Calculated properties

When MnRhAsO [P4/nmm] is calculated with r2SCAN+rVV10, the volume scaling exponent of the magnetic moment is 0.25 and the bulk modulus under hydrostatic loading is 76.4 GPa.
We ran r2SCAN on Mn₃Fe₂RhAs₃ [Amm2] and found that its volume scaling exponent of the magnetic moment is 0.75 and its bulk modulus under hydrostatic loading is 134 GPa.
When CeCoSi [P4/nmm] is calculated with r2SCAN, the volume scaling exponent of the magnetic moment is 0.86 and the bulk modulus under hydrostatic loading is 71.2 GPa.
We ran r2SCAN on MgCo₂Si [P4/mmm] and found that its volume scaling exponent of the magnetic moment is 3.32 and its bulk modulus under hydrostatic loading is 136 GPa.
We ran r2SCAN on Y2GaGe [P21/m] and found that its volume scaling exponent of the magnetic moment is -1.55 and its bulk modulus under hydrostatic loading is 79.5 GPa.
When VPt₆Al [P4/mmm] is calculated with r2SCAN, the volume scaling exponent of the magnetic moment is 1.63 and the bulk modulus under hydrostatic loading is 252 GPa.
We ran r2SCAN on ZrTa₂Mn₃ [P4/mmm] and found that its volume scaling exponent of the magnetic moment is 12.4 and its bulk modulus under hydrostatic loading is 209 GPa.
We ran r2SCAN on SmCoSb₂ [P4/nmm] (remark: 4f moments left out) and found that its volume scaling exponent of the magnetic moment is 1.18 and its bulk modulus under hydrostatic loading is 75.0 GPa.
When Co₂Ni₃ [R3̄m] is calculated with r2SCAN, the volume scaling exponent of the magnetic moment is 0.51 and the bulk modulus under hydrostatic loading is 222 GPa.
We ran r2SCAN on Ni₃Pt [I4/mmm] and found that its volume scaling exponent of the magnetic moment is 0.73 and its bulk modulus under hydrostatic loading is 226 GPa.
When V₃CrPd₁₂ [P4/mmm] is calculated with r2SCAN, the volume scaling exponent of the magnetic moment is 1.05 and the bulk modulus under hydrostatic loading is 176 GPa.
We ran r2SCAN on hexagonal La₂Co₇ and found that its volume scaling exponent of the magnetic moment is 0.84 and its bulk modulus under hydrostatic loading is 108 GPa.